Simulation summary

gas-phase dissociation AlH2(NMe2) → AlH2 + NMe2
functional: PBE0-D3(BJ)//ωB97X-D3(BJ)
remark: not checked against measurements
dissociation energy at 0 K: 3.84 eV

dissociation of CH3OO into OCH3 and O in the gas phase, parent molecule: methylperoxyl radical
functional: r2SCAN-D4//ωB97X-D3(BJ)
remark: not checked against measurements
dissociation energy at 0 K: 2.67 eV

the gas-phase dissociation ReS2 → ReS + S
functional: PBE0-D3(BJ)//ωB97X-D3(BJ)
remark: not checked against measurements; a ground state's spin is unsure
dissociation energy at 0 K: 5.03 eV

the gas-phase dissociation CrO → Cr + O
functional: PBE0-D3(BJ)//ωB97X-D3(BJ)
remark: not checked against measurements
dissociation energy at 0 K: 4.13 eV

the gas-phase dissociation TiH(NHMe)3 → Ti(NHMe)3 + H
functional: PBE0-D3(BJ)//ωB97X-D3(BJ)
remark: not checked against measurements
dissociation energy at 0 K: 2.60 eV

dissociation of SbCl3(NH3) into SbCl2(NH3) and Cl in the gas phase
functional: B2GP-PLYP-D3(BJ)//ωB97X-D3(BJ)
remark: not checked against measurements
dissociation energy at 0 K: 3.42 eV

MgF(NH2)(g) dissociating to MgF(g) and NH2(g)
functional: CCSD(T)//ωB97X-D3(BJ)
remark: not checked against measurements
dissociation energy at 0 K: 3.57 eV

gas-phase dissociation GeMe2 → GeMe + CH3
functional: PBE0-D3(BJ)//ωB97X-D3(BJ)
remark: not checked against measurements; a structure keeps a stray imaginary mode
dissociation energy at 0 K: 2.67 eV